Computed values

the gas-phase ion-pair formation e⁻ + TaCl3(OEt) → TaCl3⁻ + OEt⁺ (rearranged) + e⁻ | CCSD(T)//ωB97X-D3(BJ) (remark: not checked against measurements; a ground state's spin is unsure) | thermochemical threshold energy at 0 K: 9.56 eV